- product complex of the gas-phase protolysis Ti(N(CH3)2)4 + N2H4 → Ti(N(CH3)2)3(NH2NH) + HN(CH3)2, multiplicity = 1: r2SCAN-D4//ωB97X-D3(BJ) (remark: not checked against measurements) enthalpy at 298 K with respect to the infinitely separated reactants -42.0 kJ mol⁻¹
- bare W(110), ordered monolayer of the alcohol C8H18O (R-OH → RO* + ½ H2, R = octyl), 3.54 molecules per nm², 1 per cell: r2SCAN+rVV10 on rev-vdW-DF2 geometries (remark: not checked against measurements) reaction energy per molecule relative to the uncoated surface and gas-phase molecules (negative = favorable) -2.26 eV, work function of the bare surface 5.01 eV
- the gas-phase addition MoO2Br2 + NH3 → MoO(NH2)(OH)Br2: ωB97M-V//ωB97X-D3(BJ) (remark: not checked against measurements) ΔH‡(298 K) relative to separated reactants on the singlet surface 98.8 kJ mol⁻¹
- gas-phase dissociative ionization e⁻ + BH(NEtMe) → B(NEtMe) + H⁺ + 2 e⁻: ωB97M-V//ωB97X-D3(BJ) (remark: not checked against measurements) thermochemical reaction threshold ΔE(0 K) 16.31 eV
- H2 on Si(100)(2×1) with a single NH2 and a single H on each dimer, the NH2 groups aligned on one side of the row, molecular adsorption, coverage 0.85 nm⁻²: r2SCAN+rVV10 (remark: not checked against measurements) electronic adsorption energy ΔE_ads, exothermic negative -0.06 eV
- amorphous multicomponent oxide with In, Ga and Zn cations in a mole ratio of 4:2:3, In atom (with a share of the trapped electrons; neighbours O at 2.06, 2.24 and 2.29 Å; H at 2.13 Å; nearest metal In at 2.75 Å; 1.7 Å from the defect) at an O vacancy holding one H (charge -1; as H on metal; the missing O was bonded to 3 In; nearest metals In at 1.7 Å, In at 2.1 Å, In at 2.3 Å, Ga at 3.0 Å and Zn at 3.1 Å): r2SCAN meta-GGA (remark: such values missed their lab check, which had only other elements; a learned potential made the glass; it may ionize in a larger cell; metals trap two of the electrons, and in HSE06 such forms are almost never as stable as charge +1) C_Q(¹¹⁵In) -313 MHz, quadrupolar asymmetry 0.58
- isolated system of one neutral copper atom and one neutral krypton atom, lowest-lying state found, measured from the free-atom dissociation limit: scalar-relativistic r2SCAN (remark: not checked against measurements) E_int at R = 0.6 Å 936.5 eV, E_int at R = 0.7 Å 542.2 eV, E_int at R = 0.8 Å 305.1 eV, E_int at R = 0.9 Å 178.8 eV, E_int at R = 1 Å 109.2 eV, E_int at R = 1.1 Å 68.74 eV
- Cu(111) (clean surface), trichloro(cyclopentadienyl)hafnium adsorbed, lateral cell area: 0.88 nm²: RPBE//r2SCAN+rVV10 (remark: not checked against measurements) molecular adsorption energy, E(surface + molecule) − E(surface) − E(molecule) 1.16 eV
- clean (110)-oriented GaSb surface, reaction Mg (adatom) + Ga (top layer) → Mg (top layer) + Ga (adatom) (an adatom's exchange into the top layer), 1.58 nm² slab cell: r2SCAN+rVV10 (remark: not checked against measurements) E_act 0.85 eV, reverse activation energy 0.59 eV, effective energy barrier (largest climb from any state to any later state on the path) 0.85 eV
- zinc-blende ZnS, S-vacancy-assisted migration of S-site O, path: the lowest for long-range travel, charge +2: r2SCAN meta-GGA (remark: not checked against measurements) ΔP_min, lowest principal value of the transition-state elastic dipole tensor less the orientational average of the ground-state one (P > 0 for expansion) 4.1 eV, middle eigenvalue of ΔP = P_saddle − ⟨P_ground state⟩, with ⟨ ⟩ the average over orientations (positive for lattice expansion) 4.6 eV, largest principal value of the saddle-point elastic dipole tensor relative to the orientationally averaged ground-state dipole tensor (positive for lattice expansion) 9.7 eV
- CH3CH2CH2CH2* ⟶ CH3CH2CH2CH* + H* dissociation on the mixed Ru/Si-terminated (110) facet of RuSi (CsCl type): optB88-vdW//rev-vdW-DF2 (remark: not checked against measurements) ΔE_rxn (species adsorbed separately) 0.54 eV
- polar orthorhombic (Pca21) ZrO2 with Ga on 3.12% of the cation sites and Ta on 3.12% of the cation sites, stress-free, one quasi-random Zr30GaTaO64 cell: r2SCAN+rVV10 effective coordination number of O 3.4, mean bond distance of O to its bonded neighbours 2.134 angstrom
- the reaction NH3* → NH2* + H* on Ir(111) precovered with 1.2 (EtCp) per nm², 1.61 nm² cell: optB88-vdW//rev-vdW-DF2 (remark: the same calculation in rev-vdW-DF2 missed its lab check on clean surfaces' barriers; any barrier to entering the layer is left out) apparent activation energy relative to the gas-phase reactant 0.19 eV
- Rh [Fm-3m], S on Rh's site: r2SCAN meta-GGA (remark: the same calculation in PBEsol missed its lab check) trace of the relaxation volume tensor 2.2 Å3, formation energy sensitivity to equibiaxial tensile strain in the (111) plane, ∂E_form/∂ε -56 meV/%, dE_f/dε for uniaxial stress ∥ [100] (ε > 0 in tension, min. over orientations) -35 meV/%, highest slope of formation energy vs. tensile strain among defect orientations, uniaxial stress along [100] -5 meV/%
- gaseous TiFCl2⁺, singlet, cation of: dichlorofluorotitanium: ωB97X-D3(BJ) Ti Hirshfeld charge 0.96 e, F Hirshfeld charge -0.11 e, q_Hirshfeld per Cl atom 0.08 e
- isolated system of one neutral lithium atom and one neutral vanadium atom, lowest state found, impact parameter b = 0, vs. Ecm: scalar-relativistic CCSD(T) (remark: not checked against measurements; less sure, as one determinant describes the pair poorly) classical turning point at 1 eV 1.686 angstrom
- aqueous reaction Zn(OH)(H2O)2-OSn(OH)3 + HCl (Zn-O scission, cluster model of In, Ga, Zn or Sn oxide, e.g. IGZO, ITO), via initial addition of the incoming ligand to the metal, 1 M etchant as a preformed complex, 3 added explicit waters: B3LYP-D4/C-PCM (remark: this method missed its lab check; the metal has fewer neighbors than in many solids, so may react far more easily than its film; the metal may hold too few waters; ωB97M-V's barriers on metals are below measured ones; forms with a further bridge, which can be much lower, were left out) Gibbs free energy increase at 25 °C between the two points that define the ωB97M-V barrier 29.3 kJ mol⁻¹
- rutile SnO2, Ta at an interstitial site (Ta_i): r2SCAN meta-GGA shortest Ta–O separation, defect charge +5 1.89 angstrom, shortest Ta–O separation, defect charge +3 1.89 angstrom
- calcium hafnium oxide (Ca2HfO4) [Pbca]: DD-PBE0 on r2SCAN+rVV10 geometries calculated VBM–CBM gap 6.84 eV
- dissociation of adsorbed TiI into adsorbed Ti and I on the Al-terminated γ-TiAl(110) surface: RPBE//rev-vdW-DF2 (remark: may include the slab's own magnetism; the top lies below the separated reactants or products) activation energy (Ea) relative to the adsorbed reactant state 0.85 eV
- gaseous HfCl4(py), name: tetrachloro(pyridine)hafnium: r2SCAN-D4//ωB97X-D3(BJ) (remark: not checked against measurements) ionization energy without geometry relaxation 9.64 eV, adiabatic IE 9.28 eV, vertical electron affinity 1.11 eV, adiabatic electron affinity 1.61 eV, vertical electron detachment energy of the anion 2.27 eV
- gas-phase dissociation ZrCpF3⁻ → ZrCpF2 + F⁻: ωB97M-V//ωB97X-D3(BJ) (remark: not checked against measurements) D(0 K) 3.29 eV
- hafnium oxide (HfO2) [P2_1/c], baddeleyite-type, a < b < c setting, β = 100°, fully relaxed uniaxial tension in the [100] direction: r2SCAN meta-GGA ε_trans along [010] at ε_axial = +11.2% -3.2 %, ε_trans along [010] at ε_axial = +11.6% -3.4 %
- EtSH adsorbed on TiN(111), with a full layer of O in the places of the next N, coverage 1.08 per nm², intact: vdW-DF2 (remark: not checked against measurements; the slab relaxes otherwise than in r2SCAN+rVV10; an idealized termination) electronic adsorption energy ΔE_ads, exothermic negative -0.92 eV
- Al-terminated CsCl-type NiAl(100) with 7.6 C atoms per nm², deposited at random and annealed, 2 structures sampled and averaged, surface repeat unit of 131 Å²: r2SCAN + Boltzmann transport (remark: this method missed its lab check on pure metals) complement of the specularity parameter, 1 - p (0 for specular scattering) 0.844, (ρ_film − ρ0)·t/2 for a thick film with two identical surfaces 9.60 μΩ cm nm
- amorphous Ga-Zn oxide (Ga:Zn = 1:5), Zn atom (bonded to 4 O; 3.81 Å from the defect) at interstitial H (charge -1; as a hydroxyl; nearest metals Zn at 2.5 Å, Zn at 2.6 Å, Zn at 2.7 Å, Zn at 3.0 Å and Zn at 3.0 Å): r2SCAN meta-GGA (remark: not checked against measurements; a learned potential made the glass; it may ionize in a larger cell; metals trap two of the electrons, and in HSE06 such forms are almost never as stable as charge +1; without the cell's charged background, about 0.2 eV higher per unit of positive charge; with the core hole its sign may differ) Zn 1s binding energy shift in the initial-state approximation, relative to the Zn mean in the pristine film -0.06 eV, Zn 1s binding energy shift without final-state effects, relative to the same atom in the absence of the defect 0.23 eV
- non-crystalline InGaZnO4 formed by cooling at 270 kelvin per picosecond, In atom (bonded to 5 O at 2.07 to 2.20 Å), defect-free, melt-quenched sample 6: HSE06 on r2SCAN geometries (remark: such values missed their lab check, which had only other elements; a learned potential made the glass) C_Q(¹¹⁵In) 373 MHz
- cyclic adsorbate cyclo[CH(O)CHCHCHCHCH] on a Ru(10-15) slab: optB88-vdW//rev-vdW-DF2 (remark: the same calculation in rev-vdW-DF2 missed its lab check) formation energy w.r.t. H2O(g) + CH4(g) + H2(g) 4.47 eV
- gas-phase reaction Ni2Cl4 → 2 NiCl2: r2SCAN+rVV10//PBE0-D3(BJ) (remark: not checked against measurements; a ground state's spin is unsure) heat of dissociation at 298 K 131.4 kJ mol⁻¹
- ordered Hf0.5Zr0.5O2 [Pc], complex of a vacancy on the O sublattice and Ga at the Hf position (VO–GaHf), polar o-phase, (001) planes stacked Hf/Zr/Hf/Zr, q = +1, O site with 2 × d(Hf–O) of 2.04–2.14 Å and 1 × d(Zr–O) of 2.17 Å: r2SCAN meta-GGA q_Bader(O) for one atom 3.1 Å from the defect center -1.31 e, q_Bader(Hf) for one atom 3.1 Å from the defect center 2.61 e, q_Bader(O) for one atom 3.2 Å from the defect center -1.37 e, average Bader charge of 2 O atoms 3.4 Å from the defect center -1.34 e, q_Bader(O) for one atom 3.5 Å from the defect center -1.36 e, average Bader charge of 2 Zr atoms 3.7 Å from the defect center 2.69 e
- one Y atom on free-standing monolayer 1H-MoTe2 with two Te vacancies, one in each face and as close as they can be: r2SCAN+rVV10 (remark: not checked against measurements; a trap on the path costs more to leave; leaving the opening costs more) activation energy for penetration of the sheet from the site where it lands 0.89 eV
- hafnium nickel phosphide (Hf2NiP) [P2_1/m], r²SCAN geometry, b < a < c setting: r2SCAN + Boltzmann transport with a constant mean free path (remark: not checked against measurements) transverse orbital magnetoresistance Δρ/ρ at Bλ = 100 T nm (averaged over three axes) 1.8 %, transverse orbital magnetoresistance Δρ/ρ at Bλ = 1000 T nm (averaged over three axes) 49 %, orbital Δρ∥/ρ0 averaged over three axes at Bℓ = 100 T·nm 0.84 %, orbital Δρ∥/ρ0 averaged over three axes at Bℓ = 1000 T·nm 20 %